DFT-PBEsol run on BaAl2B2O7 (R32) finished: onset of strong absorption (10 per μm) = 6.230 eV, reflectance at 589 nm = 5.960 %, refractive index at 589 nm = 1.646, extinction coefficient at 589 nm = 0.000, refractive index at 193 nm = 1.991, extinction coefficient at 193 nm = 0.221
DSH run on Na2AlBS4 (C2) finished: onset of strong absorption (10 per μm) = 6.048 eV, reflectance at 589 nm = 13.00 %, refractive index at 589 nm = 2.128, extinction coefficient at 589 nm = 0.000, refractive index at 193 nm = 3.484, extinction coefficient at 193 nm = 0.570
r2SCAN-L run on ordered Mg0.8Zn0.2S0.2Se0.8 (P1) finished: onset of strong absorption (10 per μm) = 4.098 eV, reflectance at 589 nm = 16.08 %, refractive index at 589 nm = 2.339, extinction coefficient at 589 nm = 0.000, refractive index at 193 nm = 1.984, extinction coefficient at 193 nm = 1.611
DFT (r2SCAN) run on ordered MgAg2Sn0.5Ge0.5Se4 (C2) finished: onset of strong absorption (10 per μm) = 1.876 eV, reflectance at 589 nm = 30.30 %, refractive index at 589 nm = 3.027, extinction coefficient at 589 nm = 1.075, refractive index at 193 nm = 2.227, extinction coefficient at 193 nm = 1.784
DFT-PBEsol run on BiYO3 (Pna21) finished: onset of strong absorption (10 per μm) = 3.332 eV, reflectance at 589 nm = 19.87 %, refractive index at 589 nm = 2.609, extinction coefficient at 589 nm = 0.000, refractive index at 193 nm = 2.179, extinction coefficient at 193 nm = 1.589
hybrid DFT (HSE06) run on Ba3SiO5 (P-43m) finished: onset of strong absorption (10 per μm) = 6.477 eV, reflectance at 589 nm = 7.761 %, refractive index at 589 nm = 1.772, extinction coefficient at 589 nm = 0.000, refractive index at 193 nm = 2.166, extinction coefficient at 193 nm = 0.143
r2SCANh run on PdSiSe3 (C2/m) finished: onset of strong absorption (10 per μm) = 2.356 eV, reflectance at 589 nm = 30.95 %, refractive index at 589 nm = 3.506, extinction coefficient at 589 nm = 0.086, refractive index at 193 nm = 2.251, extinction coefficient at 193 nm = 1.825
B1WC run on MgAg2SiS4 (Fmm2) finished: onset of strong absorption (10 per μm) = 4.066 eV, reflectance at 589 nm = 16.72 %, refractive index at 589 nm = 2.384, extinction coefficient at 589 nm = 0.000, refractive index at 193 nm = 2.458, extinction coefficient at 193 nm = 1.105
evGW0@r2SCAN run on ordered Sn2HgSeS0.5Te1.5 (Pm) finished: onset of strong absorption (10 per μm) = 1.383 eV, reflectance at 589 nm = 51.19 %, refractive index at 589 nm = 4.186, extinction coefficient at 589 nm = 2.722, refractive index at 193 nm = 1.317, extinction coefficient at 193 nm = 1.657
AM05 run on ordered RhPSe0.5S0.5 (P21) finished: onset of strong absorption (10 per μm) = 1.726 eV, reflectance at 589 nm = 52.69 %, refractive index at 589 nm = 5.566, extinction coefficient at 589 nm = 1.988, refractive index at 193 nm = 1.548, extinction coefficient at 193 nm = 2.151
revTPSS run on SiO2 (P1) finished: onset of strong absorption (10 per μm) = 8.162 eV, reflectance at 589 nm = 3.387 %, refractive index at 589 nm = 1.451, extinction coefficient at 589 nm = 0.000, refractive index at 193 nm = 1.586, extinction coefficient at 193 nm = 0.001 [measured: SiO2 (quartz, P3121): refractive index = 1.553 (at 589.3 nm, 293 K)]
DFT (r2SCAN) run on CsRbCuAuCl6 (I-4m2) finished: onset of strong absorption (10 per μm) = 0.520 eV, refractive index at 589 nm = 1.033, refractive index at 193 nm = 1.758, extinction coefficient at 193 nm = 0.184
hybrid DFT (HSE06) run on Mg4SnS3Te2 (Cm) finished: onset of strong absorption (10 per μm) = 2.423 eV, reflectance at 589 nm = 30.30 %, refractive index at 589 nm = 3.449, extinction coefficient at 589 nm = 0.009, refractive index at 193 nm = 2.217, extinction coefficient at 193 nm = 2.161
DFT-PBEsol run on Lu3ScIn2F14 (Imm2) finished: onset of strong absorption (10 per μm) = 4.521 eV, reflectance at 589 nm = 7.706 %, refractive index at 589 nm = 1.769, extinction coefficient at 589 nm = 0.000, refractive index at 193 nm = 1.514, extinction coefficient at 193 nm = 0.316
RS-DDH run on ordered RbTl2Ta0.5Nb0.5Se4 (P-42m) finished: onset of strong absorption (10 per μm) = 3.327 eV, reflectance at 589 nm = 20.34 %, refractive index at 589 nm = 2.643, extinction coefficient at 589 nm = 0.000, refractive index at 193 nm = 1.764, extinction coefficient at 193 nm = 1.885
GW (G0W0 from HSE06) run on ordered CuAl0.5Ga0.5Br4 (C2) finished: onset of strong absorption (10 per μm) = 4.853 eV, reflectance at 589 nm = 9.664 %, refractive index at 589 nm = 1.902, extinction coefficient at 589 nm = 0.000, refractive index at 193 nm = 2.346, extinction coefficient at 193 nm = 0.150
mTASK run on ordered In0.2Al0.8As0.4Sb0.6 (Cm) finished: onset of strong absorption (10 per μm) = 3.086 eV, reflectance at 589 nm = 25.47 %, refractive index at 589 nm = 3.037, extinction coefficient at 589 nm = 0.031, refractive index at 193 nm = 1.643, extinction coefficient at 193 nm = 2.773
hybrid DFT (HSE06) run on orthorhombic perovskite SrZrO3 (Pnma) finished: onset of strong absorption (10 per μm) = 5.789 eV, reflectance at 589 nm = 11.18 %, refractive index at 589 nm = 2.005, extinction coefficient at 589 nm = 0.000, refractive index at 193 nm = 2.642, extinction coefficient at 193 nm = 0.500
r2SCAN+D3(BJ) run on ordered Sb2Se0.5Te2.5 (P2/m) finished: onset of strong absorption (10 per μm) = 0.932 eV, reflectance at 589 nm = 66.27 %, refractive index at 589 nm = 5.249, extinction coefficient at 589 nm = 4.816, refractive index at 193 nm = 1.145, extinction coefficient at 193 nm = 1.250
DFT-PBEsol run on Cu2Ag2TiTe4 (C2) finished: onset of strong absorption (10 per μm) = 1.378 eV, reflectance at 589 nm = 45.15 %, refractive index at 589 nm = 3.408, extinction coefficient at 589 nm = 2.329, refractive index at 193 nm = 1.736, extinction coefficient at 193 nm = 2.049
DFT (r2SCAN) run on Sr3Nb2O8 (R-3m) finished: onset of strong absorption (10 per μm) = 5.632 eV, reflectance at 589 nm = 10.96 %, refractive index at 589 nm = 1.990, extinction coefficient at 589 nm = 0.000, refractive index at 193 nm = 2.203, extinction coefficient at 193 nm = 1.106
DFT-PBEsol run on SnC2N4 (Pn-3m) finished: onset of strong absorption (10 per μm) = 4.731 eV, reflectance at 589 nm = 5.850 %, refractive index at 589 nm = 1.638, extinction coefficient at 589 nm = 0.000, refractive index at 193 nm = 1.162, extinction coefficient at 193 nm = 0.954
HSE03 run on pyrochlore Lu2Sn2O7 finished: onset of strong absorption (10 per μm) = 5.655 eV, reflectance at 589 nm = 10.78 %, refractive index at 589 nm = 1.978, extinction coefficient at 589 nm = 0.000, refractive index at 193 nm = 2.290, extinction coefficient at 193 nm = 0.460
mBJ run on AlGeS3 (P-31m) finished: onset of strong absorption (10 per μm) = 3.276 eV, reflectance at 589 nm = 19.73 %, refractive index at 589 nm = 2.598, extinction coefficient at 589 nm = 0.000, refractive index at 193 nm = 2.762, extinction coefficient at 193 nm = 1.499
LC-ωPBE run on arsenopyrite-type RhP2 (P21/c) finished: onset of strong absorption (10 per μm) = 5.749 eV, reflectance at 589 nm = 26.00 %, refractive index at 589 nm = 3.081, extinction coefficient at 589 nm = 0.000, refractive index at 193 nm = 4.555, extinction coefficient at 193 nm = 1.097
DFT-PBEsol run on MgBe3Ge4P8 (C2) finished: onset of strong absorption (10 per μm) = 2.278 eV, reflectance at 589 nm = 36.62 %, refractive index at 589 nm = 4.037, extinction coefficient at 589 nm = 0.324, refractive index at 193 nm = 1.439, extinction coefficient at 193 nm = 2.746
DFT-PBEsol run on Na5AgAs2 (C2/m) finished: onset of strong absorption (10 per μm) = 1.458 eV, reflectance at 589 nm = 36.07 %, refractive index at 589 nm = 3.350, extinction coefficient at 589 nm = 1.428, refractive index at 193 nm = 0.809, extinction coefficient at 193 nm = 1.591
TASK run on KAu2PSe4 (I222) finished: onset of strong absorption (10 per μm) = 3.171 eV, reflectance at 589 nm = 19.05 %, refractive index at 589 nm = 2.549, extinction coefficient at 589 nm = 0.020, refractive index at 193 nm = 1.782, extinction coefficient at 193 nm = 1.034
DFT (r2SCAN) run on ordered Cs0.5K0.5AsF4 (C2) finished: onset of strong absorption (10 per μm) = 5.512 eV, reflectance at 589 nm = 4.545 %, refractive index at 589 nm = 1.542, extinction coefficient at 589 nm = 0.000, refractive index at 193 nm = 1.644, extinction coefficient at 193 nm = 0.096
MVS run on MgGaAlS3Se (Cm) finished: onset of strong absorption (10 per μm) = 4.348 eV, reflectance at 589 nm = 14.88 %, refractive index at 589 nm = 2.256, extinction coefficient at 589 nm = 0.000, refractive index at 193 nm = 2.778, extinction coefficient at 193 nm = 1.293
DFT (r2SCAN) run on Mg3BN3 (P4/mmm) finished: onset of strong absorption (10 per μm) = 3.809 eV, reflectance at 589 nm = 13.71 %, refractive index at 589 nm = 2.165, extinction coefficient at 589 nm = 0.139, refractive index at 193 nm = 2.310, extinction coefficient at 193 nm = 0.764
DFT (r2SCAN) run on NaAg5As2S8 (Pm) finished: onset of strong absorption (10 per μm) = 2.132 eV, reflectance at 589 nm = 25.39 %, refractive index at 589 nm = 2.960, refractive index at 193 nm = 2.126, extinction coefficient at 193 nm = 1.075